Computed values

| Compound | Symmetry | System | Functional | Volume per atom [Å³/atom] |
|---|---|---|---|---|
| Nb$_{7}$Ge | I4/mmm | +3% uniaxial strain along [110] | PET-OMat-S (machine-learned potential) | 18.1 |